First-principles data

tetragonal SrPtAgGa2 in P4/nmm, no. 129, (100) slab, 6.6 Å thick film
functional: DFT (PBEsol)
work function: 3.74 eV

tetragonal VWGeSi3 in P4mm, no. 99, (110) slab, 11.3 Å thick film
functional: DFT-LDA
work function: 4.49 eV

YMn2GeSi, (100) thin film, roughly 8 Å in thickness, outermost Mn sites occupied by Fe
functional: HSE06 hybrid DFT
remark: doubtful
work function: 3.97 eV

tetragonal Ag5Al4 in I4/mmm, no. 139, (110) slab, 12.3 Å thick film
functional: r2SCAN meta-GGA
work function: 4.47 eV